[DFT (r2SCAN)] LiIrSn4 (I4/mcm): density = 8.96 g/cm³, energy above competing phases = -23 meV/atom, cohesive energy = 3.91 eV/atom, states at Fermi level = 0.20 per eV per atom
[r2SCAN+DMFT at 600 K with a fixed double counting] Fe6Ge5 (C2/m, no. 12): magnetic ions' share of the states at the poorer edge of the gap by DMFT, taken as 0 if there is no gap or a wide band sets it = 0.00 %
[DFT (r2SCAN)] Rb2Mg2S3 (C2/m, no. 12): net magnetic moment = 0.00 μB/atom
[DFT (r2SCAN)] KMo3Te3 (P63/m, no. 176): formation energy = -0.59 eV/atom
[r2SCAN+rVV10] La3PN5 (I4/mcm, no. 140): density = 6.68 g/cm³, energy above competing phases = -43 meV/atom, cohesive energy = 5.94 eV/atom, states at Fermi level = 0.32 per eV per atom
[DFT (r2SCAN)] LuBi2O4Br (P4/mmm, no. 123): density = 8.94 g/cm³, energy above competing phases = -49 meV/atom, cohesive energy = 4.85 eV/atom
[DFT (r2SCAN)] GaAl(PO4)2 (C2, no. 5): shear modulus = 27 GPa, Young's modulus = 52 GPa
[DFT (r2SCAN)] CuAlSnSe4 (I-4, no. 82): volume = 25.2 Å³/atom
[r2SCAN+rVV10] Ho4InS2(0 1 2) surface (Cmcm, no. 63): surface energy = 1.26 J/m2
[DFT (r2SCAN)] Sr2Rh2Al (C2/c): density = 5.86 g/cm³, energy above competing phases = 50 meV/atom, cohesive energy = 4.15 eV/atom, states at Fermi level = 0.39 per eV per atom
[DFT (r2SCAN)] TiMn3 (Cm): volume = 14.1 Å³/atom
[DFT (r2SCAN)] Y4Cd3In(01-18) surface (R-3m, no. 166): work function = 3.72 eV
[DFT (r2SCAN)] Ba3ZnO4(1 1 1) surface (Pnma, no. 62): surface energy = 0.54 J/m2
[DFT (r2SCAN)] Au2ZnGa2 (P-3m1, no. 164): formation energy = -0.17 eV/atom
[DFT (r2SCAN)] B2 ScMg: density = 2.47 g/cm³, energy above competing phases = -3 meV/atom, cohesive energy = 2.91 eV/atom, states at Fermi level = 1.01 per eV per atom
[hybrid DFT (HSE06)] GeV4Se4S4 (F-43m, no. 216): theoretical band gap = 0.74 eV